Calculated properties

Within HSE, a neutral vacancy on the Nb sublattice in a sheet of Sn2NbS6 (36-atom supercell, referenced to the pure elements) (remark: doubtful: it includes the strain energy of another functional's geometry) is found to have a formation energy E_f of 7.63 eV.
Within r²SCAN, a neutral vacancy on the Mo sublattice in Ru3Mo2W (P-6m2, No. 187) (54 atoms/cell) is found to have an average outward relaxation of the first-neighbor shell around the defect of -0.047 Å and a max. displacement of host atoms of 0.094 Å.
Within HSE, a (010) slab of Cd2BaCs2O4 (C2/m, No. 12) (7.9 Å slab) is found to have an average distance from each atom to its closest neighbor of 2.296 Å, a slab thickness between the outermost nuclei of 6.389 Å and a minimum atomic pair distance r_min of 2.007 Å.
Within rev-vdW-DF2, Ti incorporated on the Nb sublattice in ordered Ta0.5Nb0.5 (Fd-3m, No. 227) (on 1 of 16 sublattice sites) (remark: doubtful: it includes the strain energy of another functional's geometry) is found to have an energy of substitution of 0.08 eV.